formula & symmetry & system & functional & result \\
\hline
Ba2Ag3HgGa6 & P-6m2 & - & PET-MAD-S 1.6 (machine-learned potential) & energy of formation -0.27 eV/atom \\
ordered Hg$_{0.5}$Zn$_{0.5}$S & - & (110) thin film, roughly 8 angstroms thick, using the ordered phase's crystallographic axes & vdW-DF2 & electron affinity 4.81 eV \\
Lu2TiSiO7 & Cm & S substituting for O (site 3 of 5), 1 in 21 & SevenNet-l3i5+D3(BJ) (machine-learned potential) & substitution energy 3.63 eV \\
B1 plutonium telluride & - & (110) face, thickness t = 10.9 Å & LDA & net moment 2.91 μB/atom \\
Zn4In4PO9 & Cm & close pair & r²SCAN+D3(BJ)-ATM & calculated widest gap near the Fermi level 0.268 eV; calculated gap between filled and empty levels 0.268 eV \\
CsVCl$_6$ & C2/m, no. 12 & (010) face, thickness t = 6.9 Å & HSE03 & electron affinity 5.86 eV \\
TiIrSi & P31m, no. 157 & - & SOGGA11 & density of states within about 0.4 eV of the Fermi level 0.663 states/eV per atom \\
LaY2IrO7 & Cmcm & - & AM05 & net moment 0.18 μB/atom \\